Computed values

- PbCl2 (lead chloride) (P4_2/mnm, #136), lattice parameters set to CaCl2 values: r²SCAN mean electron effective mass 0.55 m_e
- Mg3CdHgSSe4 (Pm, #6), +2.4% (001) biaxial strain: GGA-PBEsol mean electron effective mass 0.09 m_e
- SrCaSn2O6 (P4/mmm), on the lattice of SrPbSn2O6: GGA-PBE mean electron effective mass 0.13 m_e
- Ti2N2O (Cmc21): GGA-PBEsol mean electron effective mass 0.93 m_e
- ScY2InO6 (R3, #146): rSCAN mean electron effective mass 0.49 m_e
- SiBr4 (P21/c), at 1 GPa: rev-vdW-DF2 mean electron effective mass 0.58 m_e
- BiSbSe3, isolated sheet: GGA-PBE mean electron effective mass 0.12 m_e
- Hf2GeSiO8 (Cmm2, #35): GGA-PBEsol mean electron effective mass 0.59 m_e